First-principles data

Ga2NAs in P3m1, neutral As vacancy, 36-atom cell, from the pure elements by DFT-LDA (remark: doubtful: it includes the strain energy of another functional's geometry) → defect formation energy 1.13 eV
Mo<sub>3</sub>WSe<sub>8</sub> in Pmm2, Se<sub>Mo</sub>[0] (site 1 of 3), 24-atom supercell, elemental reference states by PET-OMat-S (machine-learned potential) (remark: doubtful: it includes the strain energy of another functional's geometry) → defect formation energy 4.70 eV